First-principles data

- WAl2O6 (P4_2/mnm), temperature: 300: r²SCAN lattice thermal conductivity along the most conductive direction at 300 K (r2SCAN) 14.58 W/mK, r2SCAN-BTE orientationally averaged lattice thermal conductivity at 300 K in the isotopically pure limit 13.94 W/mK, four-phonon scattering rate of heat-carrying phonons normalized to their total rate at 300 K (Boltzmann equation, r2SCAN functional) 3.4 %, r2SCAN BTE mean free path Λ50 at 50% thermal conductivity accumulation at 300 K 62.4 nm, phononic thermal conductivity κph parallel to the crystallographic a axis at 300 K from the BTE at the r2SCAN level 14.58 W/mK, b-axis κl at T = 300 K obtained by solving the BTE with the r²SCAN functional 14.58 W/mK
- alpha-alumina: r²SCAN lattice thermal conductivity along the most conductive direction at 300 K (r2SCAN) 38.19 W/mK